crystal	symmetry	system	functional	remark	result
the reaction Ru(C2H5)Cp(CO)2* → Ru(C2H5)(CO)2* + (Cp)* on Ru(10-15) precovered with 8.9 O per nm²	-	1.69 nm² cell	RPBE//rev-vdW-DF2	the layer has a lower arrangement that the search missed; the layer rearranges into a higher form than its reference, and a lower one may exist; the search may have missed a lower arrangement of the layer; DFT didn't follow the whole path	energy of the transition state relative to the gas-phase reactant 2.55 eV
hafnium zirconate (HfZrO4)	Pc, No. 7	O-site C next to Zr-site Y (CO–YZr), ordered alloy, ground-state structure in each charge state	DFT (r2SCAN)	the supercell may bias an open shell's anisotropy; not checked against measurements	slope of the formation energy with tensile biaxial strain in the (001) plane (charge +2, Fermi level at the valence band top) -208 meV/%; slope of the formation energy with tensile strain under uniaxial stress along [100] (charge +2, Fermi level at the valence band top) -63 meV/%